[r2SCAN+rVV10] P63/mmc MoS2(0001) on Ibam SiSe2(100): interfacial work of separation = 0.16 J m⁻², minimum distance across the interface d_min = 3.40 Å, dipole-induced potential shift at the interface = 0.12 eV
[r2SCAN+rVV10] Pm(0001) on top of NiSb(10-10): interfacial work of separation = 2.42 J m⁻², minimum distance across the interface d_min = 2.81 Å, work function of Pm minus that of NiSb = -1.37 eV
[r2SCAN+rVV10] R-3m PdCoO2(01-15) on Cmcm BaPd(010): interfacial work of separation = 2.23 J m⁻², minimum distance across the interface d_min = 2.43 Å, work function of PdCoO2 minus that of BaPd = 2.18 eV
[r2SCAN+rVV10] PdGe(101) on top of AlTi4N3(0001): interfacial work of separation = 4.06 J m⁻², minimum distance across the interface d_min = 2.47 Å, work function of PdGe minus that of AlTi4N3 = -0.07 eV